reaction Ti(CH3CH(CH2)O)(CH3CH(CH3)O)3* → Ti(CH3CH(CH3)O)3* + CH3CH(CH2)O* on Si/Ti-terminated C54-TiSi2(131) (axes a < b < c) by RPBE//rev-vdW-DF2 (remark: this method puts whole depositions too far uphill) => reaction energy (each species adsorbed separately) -1.85 eV
V_Si(H)_4 complex in the near-interface region of HfSiO4 on Si(001), top interface HfSiO4/Si(001), no. 1, 3.1 Å on the Si side by HSE06 hybrid DFT (remark: one site in one model; includes a wider rearrangement of the stack; the defect moves or rebonds away from this site; not checked against measurements) => binding energy (positive if bound) relative to 4 separate atoms of interstitial H 7.9 Å into the Si (Fermi level at the VBM of Si) 4.94 eV, binding energy (positive if bound) relative to 4 separate atoms of interstitial H 7.9 Å into the Si (Fermi level at mid-gap of Si) 7.19 eV, binding energy (positive if bound) relative to 4 separate atoms of interstitial H 7.9 Å into the Si (Fermi level at the CBM of Si) 6.66 eV
polar o-HfO2 co-doped on the cation sublattice with Ba (3.12%) and W (3.12%), fully relaxed, one Hf30BaWO64 SQS, uniform switching through the tetragonal P4_2/nmc structure by r2SCAN+rVV10 (remark: this method missed its lab check; the tetragonal structure is distorted; real films switch at far lower fields) => intrinsic coercive field from the path's steepest slope (forward) 11.3 MV/cm, intrinsic coercive field from the path's steepest slope (backward) 15.4 MV/cm
beta-Ga2O3, substitutional lead on the gallium site, charge -1, on the Ga site with 6 O at 1.94 to 2.07 Å, atom: O with 2 Ga at 1.79 Å and 1 Pb at 2.28 Å, 2.3 Å from the defect by HSE06 ΔSCF on r2SCAN geometries (remark: such values missed their lab check) => core-level O 1s binding-energy shift (relative to the same site in the perfect crystal) -1.31 eV, core-level O 1s binding-energy shift (relative to the mean over O's sites in the perfect crystal) -1.18 eV
surface reaction RhH(CO)4(ads) → RhH(CO)3(ads) + CO(ads) on Rh(111) at an initial CO coverage of 7.9 nm⁻², A = 1.01 nm² by harmonic transition-state theory on RPBE//rev-vdW-DF2 (remark: the saddle has no imaginary mode on a rigid slab; may be too fast, as any rise to the separated fragments isn't counted) => log10 of the reaction probability per collision from the gas (300 °C, if the layer doesn't block it) -8.0
uncovered amorphous InGaZnO4 surface, one impact of a neutral 15 eV Ar atom, normal incidence, aimed 0.1 Å from the highest In atom, on a line passing 1.69 Å from O at the top and 0.10 Å from In 1.2 Å below the top, slab at 0 K, at the moment of greatest force on the projectile by r2SCAN molecular dynamics (remark: one trajectory, not a mean; a learned potential made the glass) => force on the projectile 36.3 eV/Å, distance from the projectile to the nearest In atom 1.73 Å, depth of the projectile (below the host's highest atom, negative above it) -0.47 Å, kinetic energy of the projectile 1.88 eV
slab model of the orthorhombic Pca21 HfO2 (111) surface (free-standing, 5 cation layers), polar direction c, N-for-O substitution on the positive side and F-for-O on the negative side, each at 1 per 45 Å² by r2SCAN on r2SCAN+rVV10 geometries (remark: not checked against measurements) => energy change from the bare film (per pair of charges put on the faces, taking up HF and NH3 and giving off H2O, negative if favorable) -0.032 eV, vacuum level at the polarization's positive face minus that at its negative face -0.30 eV
RuO2 (space group P42/mnm), S trapped at a vacancy of O, S next to 3 Ru and 1 O by r2SCAN meta-GGA (remark: run without spin, though r2SCAN would give the crystal moments) => shortest S-Ru distance 2.11 Å, shortest S-O distance 2.55 Å, distance of S from the nearest ideal O site (a vacated one) 0.06 Å